* monoclinic hafnium(IV) oxide (#14), S dopant on an O site paired with a Li interstitial defect (S_O–Li_i): HSE06 (remark: some electrons of S_O–Li_i(-1) may be the host's own; a level of S_O–Li_i may be missing) net spin moment (charge -1) 0 μB